Calculated properties

* freestanding (110)-oriented Hf$_{0.5}$Zr$_{0.5}$O$_{2}$ thin film 8 cation layers thick, cut from the ferroelectric orthorhombic Pca2_1 phase, alternating hafnium and zirconium planes, polar along c, strained +1.5% in both in-plane directions, both faces bare: r2SCAN+rVV10 (remark: this method missed its lab check) interlayer relaxation between cation layers 1 and 2 relative to the bulk (numbered from the surface, averaged over both faces) -19.2 %, interlayer relaxation between cation layers 2 and 3 relative to the bulk (numbered from the surface, averaged over both faces) 8.8 %, interlayer relaxation between cation layers 3 and 4 relative to the bulk (numbered from the surface, averaged over both faces) -6.6 %, interlayer relaxation between cation layers 4 and 5 relative to the bulk (numbered from the surface, averaged over both faces) 4.0 %
* freestanding (001)-oriented HfO$_{2}$ thin film 6 cation layers thick, cut from the ferroelectric orthorhombic Pca2_1 phase, polar c axis, 1×2 supercell, 1 OH⁻ adsorbed on the positive surface and as many H⁺ on the negative surface per 52 Å² cell: r2SCAN+rVV10 (remark: not checked against measurements) (d_1,2 − d$_{bulk}$)/d$_{bulk}$ for cation planes numbered from the +P face -1.7 %, (d_2,3 − d$_{bulk}$)/d$_{bulk}$ for cation planes numbered from the +P face 1.9 %, (d_3,4 − d$_{bulk}$)/d$_{bulk}$ for cation planes numbered from the +P face 0.5 %, (d_4,5 − d$_{bulk}$)/d$_{bulk}$ for cation planes numbered from the +P face 3.0 %, (d_5,6 − d$_{bulk}$)/d$_{bulk}$ for cation planes numbered from the +P face 0.5 %